DFT results

| compound | symmetry | case | method | remark | result |
|---|---|---|---|---|---|
| Y$_{3}$Pd$_{2}$Si$_{3}$ | P2$_{1}$/m | point defect Zr$_{Y}$ (15-fold site), sublattice concentration 1/12 | DFT (PBEsol) | - | density of states within about 0.4 eV of the Fermi energy 0.532 states/eV per atom |
| Y$_{2}$PtZn$_{5}$ | P2$_{1}$/m | point defect Pt$_{Zn}^{0}$ (9-fold site), cell size N$_{atoms}$ = 32 | HSE06 hybrid DFT | - | density of states within about 0.4 eV of the Fermi energy 0.415 states/eV per atom |
| AsP$_{3}$ | R3m | point defect V$_{As}^{0}$, cell size N$_{atoms}$ = 64 | optB86b-vdW | - | density of states within about 0.4 eV of the Fermi energy 0.201 states/eV per atom |
| ordered Zr$_{0.5}$Ti$_{0.5}$CoNiZn | P$\bar{4}$m2 | - | r2SCAN meta-GGA | - | density of states within about 0.4 eV of the Fermi energy 0.593 states/eV per atom |
| Ti$_{2}$NAs | P6$_{3}$/mmc | point defect Bi$_{Ti}$, sublattice concentration 1/16 | r2SCAN meta-GGA | - | density of states within about 0.4 eV of the Fermi energy 0.407 states/eV per atom |
| Mg$_{2}$Ga | P31c | point defect Ge$_{Ga}$ (9-fold site), sublattice concentration 1/18 | DFT (PBEsol) | doubtful: the cells may differ in a second way, such as a distortion that only some of them made, so their differences needn't come from the stated change | density of states within about 0.4 eV of the Fermi energy 0.333 states/eV per atom |
| Pt$_{2}$Pd$_{7}$ | P$\bar{6}$2m | point defect Pt$_{Pd}^{0}$ (11-fold site), cell size N$_{atoms}$ = 27 | HSE06 hybrid DFT | - | density of states within about 0.4 eV of the Fermi energy 1.239 states/eV per atom |
| Sc$_{8}$FeCu$_{2}$ | C2/m | - | vdW-DF2 | - | density of states within about 0.4 eV of the Fermi energy 0.920 states/eV per atom |
| δ-Pd2Al3 | P-3m1 | Cd substituting for Pd, 1 in 18 | HISS | - | density of states within about 0.4 eV of the Fermi energy 0.186 states/eV per atom |
| Ta$_{3}$Pt | Pm$\bar{3}$n | point defect V$_{Pt}^{0}$, cell size N$_{atoms}$ = 32 | r²SCAN+D3(BJ)-ATM | - | density of states within about 0.4 eV of the Fermi energy 0.884 states/eV per atom |
| Nb$_{4}$InC$_{2}$P | P$\bar{6}$m2 | - | r²SCAN+D3(BJ) | - | density of states within about 0.4 eV of the Fermi energy 0.389 states/eV per atom |
| CoNiAs | P$\bar{6}$2m | point defect H$_{i}^{0}$, cell size N$_{atoms}$ = 27 | DFT-LDA | - | density of states within about 0.4 eV of the Fermi energy 0.781 states/eV per atom |
| LaPdCd | P31m | point defect Cd$_{La}^{0}$, cell size N$_{atoms}$ = 27 | optPBE-vdW | - | density of states within about 0.4 eV of the Fermi energy 0.688 states/eV per atom |
| CaZnSi | P63/mmc | Li substituting for Zn, 1 in 8 | BEEF-vdW | - | density of states within about 0.4 eV of the Fermi energy 0.245 states/eV per atom |
| Rh$_{2}$NiAl | P4/mmm | - | HSE06 hybrid DFT | - | density of states within about 0.4 eV of the Fermi energy 0.601 states/eV per atom |
| Mo$_{10}$B$_{4}$AsP | I422 | - | HSE06 hybrid DFT | - | density of states within about 0.4 eV of the Fermi energy 0.519 states/eV per atom; E$_{mix}$ (ref. Mo$_{5}$B$_{2}$P and Mo$_{5}$B$_{2}$As, both I4/mcm) 1.206 meV atom⁻¹ |